Within r2SCAN + transition-state theory with a kT/h prefactor, a regular Hf-O bond near the interface of HfO2/nitrided SiO2 on Si(001) (1.1 Å into the amorphous SiO2 from interface 2, the first interface of SiO2 with HfO2, total charge 0, reaction: Hf-O + HF → Hf-F + H-O) (remark: one path at one site in one model; may include a change elsewhere in the stack; no saddle lies above both ends; not checked against measurements) is found to have a log10(kf/s⁻¹) with zero-point energy correction at 125 °C of -8.9 and a log10(kf/s⁻¹) with zero-point energy correction at 400 °C of 0.2.
Within rev-vdW-DF2, the band of the C-H stretch of CH bonded to two C and Ru (4 modes per cell) at the reacting site after the step O-H* + Ru(EtCp)2 → O-Ru(EtCp)* + EtCpH on hydroxylated (0001) surface of α-Al2O3 at a bridging OH coverage of 15.3 nm⁻² (A_cell = 1.4 nm²) (remark: such values missed their lab check in r2SCAN+rVV10; the product may have lower forms) is found to have an ω_harm (intensity-weighted mean) of 3100 cm-1.
Within r²SCAN, silicon at the Σ17 (530)[001] symmetric tilt boundary of bcc W (0.88 nm² per solute atom) (remark: not checked against measurements) is found to have a free surface segregation energy E_seg (bulk W substitutional reference, most stable site on either fracture surface, exothermic negative) of -2.98 eV.
Within RPBE, an ordered substitutional alloy with Al occupying 1/8 of the Ga sites in GaN (gallium(III) nitride) [P63mc] (wurtzite phase, neutral Ga7AlN8 cell with P3m1 symmetry, under uniaxial tensile stress in the [0001] direction) is found to have a true stress at 1% tensile strain of 3.14 GPa, a true stress at 2.5% tensile strain of 7.78 GPa, a true stress at 5% tensile strain of 14.9 GPa, a true stress at 7.5% tensile strain of 21.0 GPa, a true stress at 10% tensile strain of 25.5 GPa and a true stress at 12.5% tensile strain of 27.1 GPa.
Within DFT-LDA, Pca2₁ ZrO2 with 12.5% Ho on cation sites, compensated by vacancies on 3.12% of O sites (zero stress, one Zr28Ho4O62 special quasirandom structure (SQS)) (remark: not checked against measurements; a more distorted form of the stress-free polar phase is lower) is found to have a direction-averaged optical permittivity of 5.29.
A Ru atom (in HORu; bonded to O, and to 2 O of the surface) of the adsorbed product of the step O-Ru(EtCp)* + H2O + H2O → O-Ru(OH)* + EtCpH + H2O (earlier: Ru(EtCp)(dmpd) binds at O-H and loses dmpd as Hdmpd; dmpd = 2,4-dimethylpentadienyl) on OH-terminated α-cristobalite SiO2(101) bearing 4.9 single Si–OH groups per square nanometer (surface concentration Γ = 0.61 nm⁻²) was studied in PBEsol ΔSCF on r2SCAN+rVV10 geometries (remark: its lab check passed, but had no case like this; its calibration, in a metal, may not carry over; the product may have lower forms; less sure, as electrons probably drifted into a level that the hole pulls down; about the mean of a spin-split line; functionals disagree widely; less sure for a transition metal in a compound), where its BE(Ru 3d5/2) relative to E_vac of the surface prior to adsorption (single-line experimental calibration) equals 288.38 eV.
Within HSE06 (partly with r2SCAN force constants) + T-matrix and Boltzmann transport, tungsten replacing indium (W_In) in InP (indium(III) phosphide) (charge-neutral paramagnetic centers with 1 unpaired electron, N_def = 1×10^20 cm^-3) (remark: the same calculation in r2SCAN missed its lab check; leaves out scattering by the defect's spin or reorientation; from a small supercell, whose images affect the defect strongly) is found to have an average defect scattering rate of 0.5 THz phonons from the force-constant difference alone of 0.020 ns⁻¹, an average defect scattering rate of 1 THz phonons from the force-constant difference alone of 0.65 ns⁻¹, an average defect scattering rate of 1.5 THz phonons from the force-constant difference alone of 14 ns⁻¹, an average defect scattering rate of 2 THz phonons from the force-constant difference alone of 54 ns⁻¹ and an average defect scattering rate of 3 THz phonons from the force-constant difference alone of 67 ns⁻¹.
Within RPBE, Cl substituted at Ni sites of the NiAl(110)/wurtzite AlN(000-1) coincidence interface, N-terminated on the AlN side (one solute atom per 0.93 nm², with AlN strained 3.7% and -2.7% to fit a 8:11 surface-cell match at 12.4° rotation) (remark: the same calculation in r2SCAN missed its lab check; an idealized interface, with no sites tried inside the AlN; a lower, rearranged form isn't counted; the conductor would break within itself first) is found to have a ΔW_sep per solute atom (Rice-Wang), solute on the NiAl fracture surface, negative for embrittlement of -1.96 eV.
Within rev-vdW-DF2//r2SCAN+rVV10, Cl-adsorbed Ir(100) (θ = 6.8 Cl/nm², initially adsorbate-free surface) (A = 1.18 nm² per surface cell) (remark: r2SCAN+rVV10 missed its lab check on level shifts) is found to have a work function of 5.49 eV and a ΔΦ relative to the unmodified surface of -0.32 eV.
Br migration by the interstitial mechanism in zinc-blende AlAs [F-43m] (path: the lowest for long-range travel, charge +1) was studied in r²SCAN (remark: not checked against measurements), where its lowest principal value of the elastic dipole difference, saddle point minus orientation-averaged ground state (positive = expansive) equals -0.2 eV, its intermediate principal component of the activation elastic dipole, saddle point minus orientation-averaged ground state (positive if it expands the crystal) equals -0.2 eV and its max. principal value of the migration dipole tensor, transition state minus orientational average of the ground state (> 0 for expansion) equals 7.0 eV.
The oxygen vacancy next to aluminum replacing hafnium (V_O–Al_Hf) in ferroelectric orthorhombic hafnium dioxide (charge +2, spin 1/2, on the O site with 4 Hf at a mean 2.18 Å, about C1 symmetry, nucleus: O with 3 Hf at 2.05 to 2.25 Å, 2.62 Å from the atom with the most spin) was studied in DD-PBE0 on HSE06 geometries (remark: the electron may be partly the host's own), where its isotropic hyperfine interaction with the oxygen-17 nucleus equals -14.5 MHz, its uniaxial hyperfine constant b of the oxygen-17 nucleus (A∥ = a + 2b) equals -11.1 MHz, its nuclear quadrupole coupling constant of ¹⁷O equals 1.76 MHz and its N↑ − N↓ in the atom's Voronoi cell equals 0.063 electrons.
The band of the antisymmetric C-H stretch of CH2 bonded to C and Zn (mixed with the antisymmetric C-H stretch of CH3 bonded to C; one mode per cell) at the reacting site after the step ZnEt2 → ZnEt* + Et* on uncovered (111) face of rhodium (A_cell = 1.0 nm²) was studied in rev-vdW-DF2 (remark: the product may have lower forms), where its bond length averaged over the stretching bonds equals 1.103 Å.
Within RPBE ΔSCF on r2SCAN+rVV10 geometries, an F atom (bonded to C, and to Mo of the surface) of intact adsorbed CH3F on uncovered (110) face of molybdenum (surface concentration Γ = 0.89 nm⁻²) (remark: its lab check passed, but had no case like this) is found to have a F 1s binding energy (referenced to the Fermi level, calibrated to one measured line) of 686.77 eV.
Within TASK, interstitial Cu near the interface of amorphous HfO2 on amorphous In3GaZn2O8 (0.5 Å into the amorphous In3GaZn2O8 from interface 2, bonded to 4 O + 1 Zn at charge +3, bonded to 2 O + 1 Zn at charge +1) (remark: one site in one model; the glass itself may hold the carrier; includes a wider rearrangement of the stack) is found to have a +2/+1 trap level above the valence band edge of amorphous In3GaZn2O8 of 1.43 eV.
Within r²SCAN, an O atom (bonded to 3 In and 1 Zn; 2.94 Å from the defect) at an O vacancy (charge +2; the missing O was bonded to 3 In and 1 Zn; nearest metals Zn at 2.2 Å, In at 2.4 Å, In at 2.5 Å, In at 2.6 Å and In at 3.0 Å) in amorphous InGaZnO_x (In/Ga/Zn molar ratio 5/1/3) (remark: not checked against measurements; a learned potential made the glass; without the cell's charged background, about 0.2 eV higher per unit of positive charge; with the core hole its sign may differ) is found to have an initial-state contribution to the O 1s binding energy shift from the average over O atoms in the defect-free film of 0.08 eV and an O 1s BE shift (initial state only, same atom, defective minus pristine) of 0.15 eV.
Within r2SCAN-D4/SMD//B3LYP-D4, the aqueous cleavage of the Ti-N bond of Ti(OOH)(OH)2-NHTi(OH)3 (a cluster model of titanium nitride in peroxide) by H2O2 (keeping its O-O bond) (3 additional explicit H₂O, etchant at 1 mol L⁻¹, path starting with binding of the new group at the metal center) (remark: this method missed its lab check; the vibrations don't confirm a saddle; includes the metal's uptake of water; the metal may hold too few waters; forms with a further bridge, which can be much lower, were left out) is found to have a Gibbs free energy of the fourth transition state (Ti-N bond cleavage) relative to the separated reactants at 25 °C of -24.4 kJ mol⁻¹.